Calculated properties

HSE06@PBE gives BaSb₂O₆ (P3̄1m, no. 162) a calculated bandgap of 4.72 eV. GLLB-SC predicts that Mg₂Zn₂SeTe₃ (Fmm2, no. 42) (-1% uniaxial strain along [100]) has a calculated bandgap of 2.61 eV. PBEsol+D3 predicts that TlBi (Pm-3m) has a calculated bandgap of 0.00 eV. HSEsol gives the copper fluoride CuF₂ (Pbca, no. 61) (+0.5% uniaxial strain along [100]) a calculated bandgap of 4.74 eV. LDA gives the indium gallium aluminum arsenide InGa₂AlAs₄ (Cm, no. 8) (on the lattice of InGa2AlP4) a calculated bandgap of 0.59 eV. HSE06@PBE gives thortveitite-type In₂Si₂O₇ (+1.5% biaxial strain in the (100) plane) a calculated bandgap of 4.81 eV. PBE gives HfTi3Si2Ge2 (Pm) (-0.75% biaxial strain in the (001) plane) a calculated bandgap of 0.00 eV. PBEsol gives the zinc gallium aluminum oxide Zn₆GaAl₃O₁₂ (Cm, no. 8) (-1% biaxial strain in the (001) plane) a calculated bandgap of 1.51 eV. Experimentally, WSi2 (hexagonal, P6222) has a band gap of 0.4 eV (film, thermal gap from intrinsic region above 800 K, metastable phase, sheet resistivity vs temperature). PW91 predicts that hexagonal WSi2 (P6222) (+2.4% biaxial strain in the (0001) plane, other dimensions held) has a calculated bandgap of 0.00 eV. HSE06 predicts that Cu₃S₂Se (P3m1, no. 156) has a calculated bandgap of 0.00 eV. PBEsol+D3 predicts that anti-Ruddlesden–Popper Ba₄As₂O (I4/mmm, no. 139) (+2.4% biaxial strain in the (100) plane) has a calculated bandgap of 0.75 eV. PBEsol+D3 gives the barium strontium silicide Ba₃SrSi₈ (Cmmm, no. 65) a calculated bandgap of 0.00 eV.